DFT results

With r²SCAN, we obtain for an extra Ar atom in amorphous TaN (mean over cells, without zero-point energy) (remark: not checked against measurements; a saddle's energy may be too low, if the glass itself settled; leaves out a cell with no converged saddle; for H in metallic glasses such barriers are mostly above the measured ones; a learned potential made the glass) an activation energy for argon permeation per atom, relative to the gas of 8.68 eV and a diffusion energy barrier of 5.34 eV.
Calculations on an excess fluorine atom in a-W₂C (in one cell, at the highest saddle of the easiest endless path, with nearby atoms W 2.13, W 2.18, W 2.24, C 2.26, C 2.40, W 2.48, W 2.65, W 2.72 Å away, without zero-point energy) with PBEsol on rescaled r2SCAN geometries (remark: not checked against measurements; for H in metallic glasses such barriers are mostly above the measured ones; a learned potential made the glass) yield a per-atom activation energy of the permeation coefficient with F₂ gas as the reference state of 0.78 eV.
Calculations on an excess fluorine atom in a-Hf₄₁Si₁₁N₄₈ (in one cell, at the highest saddle of the easiest endless path, with nearby atoms Si 1.79, Hf 2.09, N 2.66 Å away, without zero-point energy) with RPBE on rescaled r2SCAN geometries (remark: not checked against measurements; for H in metallic glasses such barriers are mostly above the measured ones; a learned potential made the glass) yield a per-atom activation energy of the permeation coefficient with F₂ gas as the reference state of -1.98 eV and a diffusion energy barrier of 3.18 eV.
Calculations on an excess oxygen atom in a-W₂N (single-cell value without ZPE, topmost saddle of the optimal percolation path, neighbors W (1.96 Å), W (2.03 Å), W (2.05 Å)) with r²SCAN (remark: not checked against measurements; a cell of the glass isn't fully settled; the settled glass's own saddles weren't calculated, which makes the barrier unsure; one hop may have a higher saddle; for H in metallic glasses such barriers are mostly above the measured ones; a learned potential made the glass) yield a per-atom activation energy of the permeation coefficient with spin-triplet O₂ gas as the reference of -0.92 eV.
Calculations on an excess boron atom in a-Ti₃₇Al₂₇C₃₆ (in one cell, at the highest saddle of the easiest endless path, with nearby atoms Al 2.01, Al 2.03, Al 2.20, Al 2.29, Ti 2.29 Å away, without zero-point energy) with PBEsol on rescaled r2SCAN geometries (remark: not checked against measurements; for H in metallic glasses such barriers are mostly above the measured ones; a learned potential made the glass) yield an Ea,P per atom (α-rhombohedral B as reference) of 1.73 eV.
With RPBE on rescaled r2SCAN geometries, we obtain for an excess oxygen atom in a-TiB₂ (single cell, highest saddle of the easiest percolating path, neighbours B 1.75, Ti 2.00, Ti 2.02, Ti 2.02 Å, no ZPE) (remark: not checked against measurements; for H in metallic glasses such barriers are mostly above the measured ones; a learned potential made the glass) a per-atom activation energy of the permeation coefficient with spin-triplet O₂ gas as the reference of -0.27 eV and a diffusion energy barrier of 2.91 eV.
Calculations on an excess carbon atom in a-Ti₄₇N₃₃O₂₀ (averaged over cells, excluding ZPE) with RPBE on rescaled r2SCAN geometries (remark: not checked against measurements; an unconverged hop may be higher; the chain of hops may not join up in DFT; for H in metallic glasses such barriers are mostly above the measured ones; a learned potential made the glass) yield an activation energy of permeation per atom, from diamond of 3.27 eV.
Calculations on an excess carbon atom in a-W₄N (in one cell, at the highest saddle of the easiest endless path, with nearby atoms W 1.94, W 1.96, W 2.22, W 2.28, W 2.30 Å away, without zero-point energy) with PBEsol on rescaled r2SCAN geometries (remark: not checked against measurements; a cell of the glass isn't fully settled; the settled glass's own saddles weren't calculated, which makes the barrier unsure; for H in metallic glasses such barriers are mostly above the measured ones; a learned potential made the glass) yield an activation energy of permeation per atom, from diamond of 1.84 eV.
Calculations on an excess chlorine atom in a-Ti₄₂C₁₇N₄₁ (in one cell, at the highest saddle of the easiest endless path, with nearby atoms Ti 2.21, Ti 2.30, Ti 2.33, C 2.36 Å away, without zero-point energy) with PBEsol on rescaled r2SCAN geometries (remark: not checked against measurements; an unconverged hop may be higher; for H in metallic glasses such barriers are mostly above the measured ones; a learned potential made the glass) yield a per-atom activation energy of the permeation coefficient with Cl₂ gas as the reference state of 2.40 eV.